Calculated properties

| compound | symmetry | case | theory | remark | result | expt. |
|---|---|---|---|---|---|---|
| Sc5InN5Sb | P3m1, trigonal | magnesium dopant on a scandium site (MgSc) (site 5 of 5), 1 out of 15 | r2SCAN+SOC | doubtful: it includes the strain energy of another functional's geometry | substitution energy 2.56 eV | - |
| Ti2Br3Cl5 | P1, triclinic | - | PBE+D3(BJ) | - | density 3.195 g/cm³; mean distance to the nearest neighbour 2.307 Å; lattice constant a 6.018 Å; lattice constant b 6.270 Å; lattice constant c 7.416 Å; mean distance from Cl to its nearest neighbour 2.297 Å | - |
| HgCdMgTe3 (010) | Imm2, orthorhombic | 6.9 Å slab | DFT-r2SCAN | - | surface energy 0.29 J/m2 | - |
| Pb2PtLi6 | P-62m, hexagonal | tin dopant on a lead site (SnPb), 1 out of 6 | DFT (LDA) | doubtful | substitution energy -0.28 eV | - |
| Fe2TaSc | Fm-3m, cubic | nickel dopant on an iron site (NiFe), 1 out of 16 | DFT-PBEsol | doubtful: the average over energy may be far from the value at the Fermi level itself, and can even change the other way | density of states within about 0.4 eV of the Fermi level 0.541 states/eV per atom | - |
| NbTiSi4 | F222, orthorhombic | - | DFT-PBE | - | lattice constant a 4.822 Å; lattice constant b 8.340 Å; lattice constant c 8.624 Å; density 4.847 g/cm³; mean distance to the nearest neighbour 2.550 Å; mean distance from Nb to its 10 nearest neighbours 2.707 Å | - |
| octalithium stannate | R-3, rhombohedral | lead dopant on a lithium site (PbLi) (3-fold site), 12.5% Pb doping | DFT-PBEsol | doubtful: the moment doesn't fit the electron count, so bands are partly filled on this k-mesh | net spin moment of the cell 0.664 μB; largest spin moment on one atom 0.094 μB | - |
| B1 lead sulphide | - | - | PET-OMAD-S (machine-learned potential) | - | bulk modulus 53 GPa | bulk modulus = 59.3 GPa (galena, single crystal, 298 K, from single-crystal elastic constants) |
| beta-gallium(II) sulfide | P63/mmc, hexagonal | mercury dopant on a gallium site (HgGa), 6.25% Hg doping | PBEsol+D3(BJ) | doubtful | net spin moment of the cell 0.001 μB; largest spin moment on one atom 0.000 μB | - |
| β-GaCo | - | - | DFT-PBE | doubtful | density of states within about 0.4 eV of the Fermi level 0.599 states/eV per atom | - |
| GaIn2SeS3 | P3m1, trigonal | 2D sheet, 2 layers thick | DFT (LDA) | doubtful | work function 4.19 eV | - |
| Ga2NP | P3m1, trigonal | - | PET-OMAD-S (machine-learned potential) | - | elastic constant C44 49.17 GPa | - |
| cubic potassium silicofluoride | Fm-3m, cubic | neutral hydrogen interstitial defect (H_i), 36-atom cell, chemical potentials of the pure elements | DFT-r2SCAN | doubtful: it includes the strain energy of another functional's geometry | defect formation energy 2.50 eV | - |
| Ga3As2Sb (100) | C2, monoclinic | 12.4 Å slab | DFT-PBEsol | - | surface energy 0.60 J/m2 | - |
| Nb2CN (100) | Imm2, orthorhombic | 4.5 Å slab | DFT-r2SCAN | - | mean distance to the nearest neighbour 2.095 Å; distance between the film's outermost nuclei 2.776 Å; shortest distance between two atoms 2.023 Å | - |
| Al2CuAg | P4mm, tetragonal | - | WC | doubtful | mean Fermi velocity 7.732 10⁵ m/s | - |